## Cs3Ca2HgF9 (P-3m1, no. 164)
r2SCAN+SOC results
valence spin splitting: 0.00 meV
valence spin splitting coefficient α: 0.00 eV Å
conduction spin splitting: 0.00 meV
conduction spin splitting coefficient α: 0.00 eV Å

## PdF2 (P21/c, no. 14)
r2SCAN+SOC results
valence spin splitting: 0.00 meV
valence spin splitting coefficient α: 0.00 eV Å
conduction spin splitting: 0.00 meV
conduction spin splitting coefficient α: 0.00 eV Å

## Rb2KMg3H9 (R-3m, no. 166)
r2SCAN+SOC results
valence spin splitting: 0.00 meV
valence spin splitting coefficient α: 0.00 eV Å
conduction spin splitting: 0.00 meV
conduction spin splitting coefficient α: 0.00 eV Å

## Pb3SnBr6Cl2 (C2/m, no. 12)
r2SCAN+SOC results
valence spin splitting: 0.00 meV
valence spin splitting coefficient α: 0.00 eV Å
conduction spin splitting: 0.00 meV
conduction spin splitting coefficient α: 0.00 eV Å

## WO3 (P-421m)
r2SCAN+SOC results
valence spin splitting: 0.00 meV
conduction spin splitting: 0.00 meV

## C10H18Al2N2O12 (C2, no. 5)
r2SCAN+SOC results
valence spin splitting: 0.00 meV
conduction spin splitting: 0.00 meV

## Ag2PbCdCl6 (R-3, no. 148)
r2SCAN+SOC results
valence spin splitting: 0.00 meV
valence spin splitting coefficient α: 0.00 eV Å
conduction spin splitting: 0.00 meV
conduction spin splitting coefficient α: 0.00 eV Å

## Pb3As2Te6 (R-3m, no. 166)
r2SCAN+SOC results
valence spin splitting: 0.00 meV
valence spin splitting coefficient α: 0.00 eV Å
conduction spin splitting: 0.00 meV
conduction spin splitting coefficient α: 0.00 eV Å

## GaAlN2 (I-42d, no. 122)
r2SCAN+SOC results
valence spin splitting: 0.00 meV
conduction spin splitting: 0.00 meV

## Ba3SrSb2O9 (P-1)
r2SCAN+SOC results
valence spin splitting: 0.00 meV
valence spin splitting coefficient α: 0.00 eV Å
conduction spin splitting: 0.00 meV
conduction spin splitting coefficient α: 0.00 eV Å

## CsNa2PS4 (I-42m, no. 121)
r2SCAN+SOC results
valence spin splitting: 0.00 meV
valence spin splitting coefficient α: 0.08 eV Å
conduction spin splitting: 0.00 meV

## MgTe (P4/nmm, no. 129)
r2SCAN+SOC results
valence spin splitting: 0.00 meV
valence spin splitting coefficient α: 0.00 eV Å
conduction spin splitting: 0.00 meV
conduction spin splitting coefficient α: 0.00 eV Å

## Ca3Hf3MoN8 (R-3m, no. 166)
r2SCAN+SOC results
valence spin splitting: 0.00 meV
valence spin splitting coefficient α: 0.00 eV Å
conduction spin splitting: 0.00 meV
conduction spin splitting coefficient α: 0.00 eV Å

## Rb4Zr6CCl18 (C2/m, no. 12)
r2SCAN+SOC results
valence spin splitting: 0.00 meV
valence spin splitting coefficient α: 0.00 eV Å
conduction spin splitting: 0.00 meV
conduction spin splitting coefficient α: 0.00 eV Å

## CsRb(N3)2 (I422, no. 97)
r2SCAN+SOC results
valence spin splitting: 0.00 meV
conduction spin splitting: 0.00 meV

## K2Cr4O13 (Pc, no. 7)
r2SCAN+SOC results
valence spin splitting: 2 meV
conduction spin splitting: 0.00 meV

## Ag3VS4 (Pmn21, no. 31)
r2SCAN+SOC results
valence spin splitting: 0.00 meV
valence spin splitting coefficient α: 0.09 eV Å
conduction spin splitting: 7 meV

## BaAg2PbCl6 (R3, no. 146)
r2SCAN+SOC results
valence spin splitting: 3 meV
valence spin splitting coefficient α: 0.09 eV Å
conduction spin splitting: 47 meV
conduction spin splitting coefficient α: 0.30 eV Å

## CdPtCl6 (P-31c, no. 163)
r2SCAN+SOC results
valence spin splitting: 0.00 meV
valence spin splitting coefficient α: 0.00 eV Å
conduction spin splitting: 0.00 meV
conduction spin splitting coefficient α: 0.00 eV Å

## Sr3Y2UP6 (C2/m, no. 12)
r2SCAN+SOC results
valence spin splitting: 0.00 meV
valence spin splitting coefficient α: 0.00 eV Å
conduction spin splitting: 0.00 meV
conduction spin splitting coefficient α: 0.00 eV Å

## Ba4TeS3 (Cmmm, no. 65)
r2SCAN+SOC results
valence spin splitting: 0.00 meV
valence spin splitting coefficient α: 0.00 eV Å
conduction spin splitting: 0.00 meV
conduction spin splitting coefficient α: 0.00 eV Å

## Na4WO5 (P-1, no. 2)
r2SCAN+SOC results
valence spin splitting: 0.00 meV
valence spin splitting coefficient α: 0.00 eV Å
conduction spin splitting: 0.00 meV
conduction spin splitting coefficient α: 0.00 eV Å

## LaGa2Br5 (C2/c, no. 15)
r2SCAN+SOC results
valence spin splitting: 0.00 meV
valence spin splitting coefficient α: 0.00 eV Å
conduction spin splitting: 0.00 meV
conduction spin splitting coefficient α: 0.00 eV Å

## K3AgS2 (R-3c, no. 167)
r2SCAN+SOC results
valence spin splitting: 0.00 meV
valence spin splitting coefficient α: 0.00 eV Å
conduction spin splitting: 0.00 meV
conduction spin splitting coefficient α: 0.00 eV Å

## CaZr4N6 (Cmcm, no. 63)
r2SCAN+SOC results
valence spin splitting: 0.00 meV
valence spin splitting coefficient α: 0.00 eV Å
conduction spin splitting: 0.00 meV
conduction spin splitting coefficient α: 0.00 eV Å

## MgAl2O4 (R3m)
r2SCAN+SOC results
valence spin splitting: 0.00 meV
conduction spin splitting: 0.00 meV

## Ba5CrN5 (C2/m, no. 12)
r2SCAN+SOC results
valence spin splitting: 0.00 meV
valence spin splitting coefficient α: 0.00 eV Å
conduction spin splitting: 0.00 meV
conduction spin splitting coefficient α: 0.00 eV Å

## C18H16FNO (P21, no. 4)
r2SCAN+SOC results
valence spin splitting: 0.00 meV
conduction spin splitting: 0.00 meV

## B2S3 (Cc)
r2SCAN+SOC results
valence spin splitting: 9 meV
conduction spin splitting: 2 meV

## C18H16O3 (P-1, no. 2)
r2SCAN+SOC results
valence spin splitting: 0.00 meV
valence spin splitting coefficient α: 0.00 eV Å
conduction spin splitting: 0.00 meV
conduction spin splitting coefficient α: 0.00 eV Å

## ZnInSbF6 (P3, no. 143)
r2SCAN+SOC results
valence spin splitting: 1 meV
conduction spin splitting: 180 meV

## KCl2 (C2/m, no. 12)
r2SCAN+SOC results
valence spin splitting: 0.00 meV
valence spin splitting coefficient α: 0.00 eV Å
conduction spin splitting: 0.00 meV
conduction spin splitting coefficient α: 0.00 eV Å